First-principles data

KSnVSe4 [Pm] was studied in r2SCAN+rVV10, where its distance to the next valence band of its spin equals 0.02 eV.
KCu2HfBr8 [P-1] was studied in r2SCAN+U+rVV10, where its sizes of spin moments (with spin-orbit coupling, Cu) equals 0.26 μB.
MoNiRhPt [I-4m2] was studied in r²SCAN, where its volume equals 13.7 Å³ per atom.
Within r2SCAN+rVV10, VTeSe4 [P-1] is found to have a log moment slope with log volume of 1.39 and a hydrostatic bulk modulus of 21.6 GPa.
ZrTi6Sn6 [P6/mmm] was studied in r²SCAN, where its states at Fermi level with spin-orbit coupling equals 0.46 per eV per atom.
Within r²SCAN, MgTiRhIr [F-43m] is found to have a states at Fermi level with spin-orbit coupling of 0.06 per eV per atom and a cohesive energy with spin-orbit coupling of 5.34 eV/atom.
Cs3Tl2Br5Cl2 [I4/mmm] was studied in r2SCAN+rVV10, where its nearest neighbours (Tl–Cl) equals 2.77 Å, its nearest neighbours (Tl–Br) equals 2.84 Å, its nearest neighbours (Cs–Cl) equals 3.36 Å and its nearest neighbours (Cs–Br) equals 3.76 Å.
Within r²SCAN, Ca2PdAl3 [P6_3/mmc] is found to have a permittivity at 633 nm (ε1) of -5.3 and a permittivity at 633 nm (ε2) of 17.